Simulation summary

According to r²SCAN, Y2CuO4 (111) (No. 64) (terminated by a half-occupied layer of O, with 2 Y beneath) has a magnetic moment within the atomic spheres of the uppermost Cu atoms of 0.48 μ_B.

According to r²SCAN+U, Bi2InCrO6 (010) (No. 14) (O-terminated, with O and BiO beneath) has a magnetic moment within the atomic spheres of the uppermost Cr atoms of 2.33 μ_B.

At the r²SCAN level, EuNiGe2 (110) (No. 63) (Eu-terminated, with Ge beneath) shows a magnetic moment within the atomic spheres of the uppermost Eu atoms of 6.82 μ_B.

According to r²SCAN, Sc3CoIn2 (100) (No. 123) (terminated by a half-occupied layer of Sc, with CoIn2 beneath) has a magnetic moment within the atomic spheres of the uppermost Co atoms of 0.93 μ_B.

According to r²SCAN, L10 iron platinum (101) (FePt-terminated, with FePt beneath) has a magnetic moment within the atomic spheres of the uppermost Pt atoms of 0.42 μ_B and a magnetic moment within the atomic spheres of the uppermost Fe atoms of 3.44 μ_B.

According to r²SCAN, AgAuF5 (01-1) (No. 2) (F-terminated, with F and AgAuF beneath) has a magnetic moment within the atomic spheres of the uppermost Ag atoms of 0.37 μ_B.

At the r²SCAN level, Fe8Pt (310) (No. 139) (terminated by 3 Fe, with Fe2Pt beneath) shows a magnetic moment within the atomic spheres of the uppermost Fe atoms of 3.17 μ_B and a magnetic moment within the atomic spheres of the uppermost Pt atoms of 0.45 μ_B.

At the r²SCAN+U level, a (010)-oriented surface of Sr2Mn(PO4)(P2O7) (No. 14) (terminated by Sr (out of SrMnPO3), with O, O (out of PO3), O, PO2 (out of PO3), MnPO (out of SrMnPO) and 2 O beneath) shows a magnetic moment within the atomic spheres of the uppermost Mn atoms of 3.33 μ_B.

According to r²SCAN, the (11-20) surface of Sr3NiRhO6 (R-3c) (ending in 2 Sr over 2 O) has a magnetic moment within the atomic spheres of the uppermost Ni atoms of 1.50 μ_B and a magnetic moment within the atomic spheres of the uppermost Rh atoms of 0.42 μ_B.

At the r²SCAN level, 9R-barium ruthenium trioxide (10-11) (No. 166) (terminated by a half-occupied layer of BaO, with Ba beneath) shows a magnetic moment within the atomic spheres of the uppermost Ru atoms of 1.08 μ_B.

According to r²SCAN+U+rVV10, the (10-10) surface of Cs3Cr2Br9 (P63/mmc) (ending in half a plane of Cs over Br) has a magnetic moment within the atomic spheres of the uppermost Cr atoms of 2.86 μ_B.

According to r²SCAN+U, Ca2MoO4 (001) (No. 61) (O-terminated, with Ca beneath) has a magnetic moment within the atomic spheres of the uppermost Mo atoms of 1.03 μ_B.